Calculated properties

We ran HSE06 with spin-orbit coupling on rhombohedral TlGeI3 (R3m) and found that its Rashba parameter at the valence band maximum (HSE06) is 0.44 eV Å, its overall weight of one spin axis in the CB-edge spin texture with the HSE06 hybrid functional is 50 %, its offset of the smallest direct gap above the band gap from the HSE06 hybrid functional with spin-orbit interaction is 0.02 eV, its overall uniaxial spin fraction at the valence band maximum in HSE06 is 50 % and its valley splitting energy at the top of the valence band with the HSE06 hybrid functional is 0.000 meV. We ran HSE06 with spin-orbit coupling on trigonal BiTeBr (P3m1) and found that its Rashba parameter at the valence band maximum (HSE06) is 2.38 eV Å, its overall weight of one spin axis in the CB-edge spin texture with the HSE06 hybrid functional is 50 %, its offset of the smallest direct gap above the band gap from the HSE06 hybrid functional with spin-orbit interaction is 0.01 eV, its overall uniaxial spin fraction at the valence band maximum in HSE06 is 50 % and its valley splitting energy at the top of the valence band with the HSE06 hybrid functional is 0.000 meV. When TlGeI2Br (Cm) is calculated with HSE06 with spin-orbit coupling, the Rashba parameter at the valence band maximum (HSE06) is 0.27 eV Å, the overall weight of one spin axis in the CB-edge spin texture with the HSE06 hybrid functional is 82 %, the offset of the smallest direct gap above the band gap from the HSE06 hybrid functional with spin-orbit interaction is 0.02 eV, the overall uniaxial spin fraction at the valence band maximum in HSE06 is 78 % and the valley splitting energy at the top of the valence band with the HSE06 hybrid functional is 0.000 meV. We ran HSE06 with spin-orbit coupling on TlBiO2 (Pm) and found that its Rashba parameter at the valence band maximum (HSE06) is 0.07 eV Å, its overall weight of one spin axis in the CB-edge spin texture with the HSE06 hybrid functional is 73 %, its offset of the smallest direct gap above the band gap from the HSE06 hybrid functional with spin-orbit interaction is 0.49 eV, its overall uniaxial spin fraction at the valence band maximum in HSE06 is 81 % and its valley splitting energy at the top of the valence band with the HSE06 hybrid functional is 0.000 meV. When orthorhombic AuSH (Aem2) is calculated with HSE06 with spin-orbit coupling, the Rashba parameter at the valence band maximum (HSE06) is 0.12 eV Å, the overall weight of one spin axis in the CB-edge spin texture with the HSE06 hybrid functional is 93 %, the offset of the smallest direct gap above the band gap from the HSE06 hybrid functional with spin-orbit interaction is 0.14 eV, the overall uniaxial spin fraction at the valence band maximum in HSE06 is 99 % and the valley splitting energy at the top of the valence band with the HSE06 hybrid functional is 0.000 meV. When orthorhombic Pb6CdTeO10 (C2221) is calculated with HSE06 with spin-orbit coupling, the Rashba parameter at the valence band maximum (HSE06) is 0.16 eV Å, the overall weight of one spin axis in the CB-edge spin texture with the HSE06 hybrid functional is 62 %, the offset of the smallest direct gap above the band gap from the HSE06 hybrid functional with spin-orbit interaction is 0.18 eV, the overall uniaxial spin fraction at the valence band maximum in HSE06 is 95 % and the valley splitting energy at the top of the valence band with the HSE06 hybrid functional is 0.000 meV. When ZrPo3Cl6 (P2) is calculated with HSE06 with spin-orbit coupling, the Rashba parameter at the valence band maximum (HSE06) is 2.28 eV Å, the overall weight of one spin axis in the CB-edge spin texture with the HSE06 hybrid functional is 95 %, the offset of the smallest direct gap above the band gap from the HSE06 hybrid functional with spin-orbit interaction is 0.06 eV, the overall uniaxial spin fraction at the valence band maximum in HSE06 is 98 % and the valley splitting energy at the top of the valence band with the HSE06 hybrid functional is 0.000 meV. When Bi2InAlSe5 (P3m1) is calculated with HSE06 with spin-orbit coupling, the Rashba parameter at the valence band maximum (HSE06) is 1.28 eV Å, the overall weight of one spin axis in the CB-edge spin texture with the HSE06 hybrid functional is 50 %, the offset of the smallest direct gap above the band gap from the HSE06 hybrid functional with spin-orbit interaction is 0.00 eV, the overall uniaxial spin fraction at the valence band maximum in HSE06 is 50 % and the valley splitting energy at the top of the valence band with the HSE06 hybrid functional is 0.000 meV.